| formula | case | theory | remark | result |
|---|---|---|---|---|
| freestanding Hf₀.₅Zr₀.₅O₂ membrane with (111) faces and 3 cation layers, derived from the polar oIII polymorph (Pca2_1) | polar axis c, Hf and Zr in alternate planes, with 4 H2O taken up on each face and 1 × (H⁺ taken off on the positive face and H⁺ added on the negative face) per 45 Å² cell | HSE06 on r²SCAN+rVV10 geometries | this method missed its lab check; some molecules are loosely bound and turn easily; sensitive to the arrangement of H; the k-mesh can miss a band edge | ionisation energy from the bulk band edge (polarisation's positive face) 6.99 eV; ionisation energy I from bulk Ev at the surface with negative bound charge 6.09 eV |
| a free-standing (110) film of 6 cation layers cut from tetragonal (P42/nmc) HfO2 | indexed on a 3.6 × 3.6 × 5.2 Å cell, at +1.5% biaxial strain, bare, held to its symmetry | r²SCAN+rVV10 | the same calculation in HSE06 missed its lab check; keeps its phase only while its symmetry is held; the k-mesh can miss a band edge | ionisation potential from the bulk valence band maximum averaged over the two faces 8.15 eV |
| m-ZrO₂ (001) slab in vacuum (P21/c, 5 cation layers) | bare | HSE06 on r²SCAN+rVV10 geometries | this method missed its lab check; the k-mesh can miss a band edge | ionisation potential from the bulk valence band maximum averaged over the two faces 8.33 eV |
| 4-cation-layer rutile (P42/mnm) TiO₂(110) slab in vacuum | 2×1 cell, with 2 × (O replaced by 2 F) on each face per 38 Å² cell | r²SCAN+rVV10 | not checked against measurements; the k-mesh can miss a band edge | IP (average of both sides) 9.03 eV; mean electron affinity of the two faces 6.72 eV; calculated electronic band gap (counting any surface states) 2.31 eV |